Computed values

Within r2SCAN meta-GGA, the Sc-Ni-In-Sn compound Sc8Ni6InSn (#10) (remark: doubtful: the cell and its end members may not have kept one structure) is found to have an excess enthalpy over a mechanical mixture of R-3m Sc4Ni3In and R-3m Sc4Ni3Sn of -1.002 meV atom⁻¹.